Computed values

Compound, Theory, Remark, Trans-sheet penetration energy barrier measured from the deepest adsorption or binding site [eV]
single Re atom on freestanding pristine monolayer MoS2 in the 1H phase, HSE06+rVV10 on r2SCAN+rVV10 geometries, not checked against measurements; the top is a crossing of two electronic states; assumes that the spin changes freely; a lower state that displaces an atom of the sheet isn't counted, 2.02